DFT results

Compound  Space group  Functional  Mixing enthalpy with respect to Cm InAl3As4 and Cm InGa3As4 [meV per atom]
indium aluminum gallium arsenide InAlGa2As4  No. 8  DFT-HSE06  1.493